crystal & symmetry & case & theory & result \\
\hline
Na$_{6}$SiTe & P$\bar{6}$m2 & (11$\bar{2}$0)-oriented surface, 8.0 Å film & PBE & surface energy 0.3 J/m² \\
Sn$_{3}$SiGe$_{2}$ & Imm2 & - & GFN1-xTB (tight binding) & volume 28 Å³ per atom \\
cobalt metal & Fm$\bar{3}$m & (001)-oriented surface, 3.5 Å film & r²SCAN & net magnetic moment 1.9 μB per atom \\
GeSb$_{2}$Se$_{2}$Te$_{2}$ & R3m & 2D form, 1 layer & rVV10 & formation energy -0.1 eV per atom \\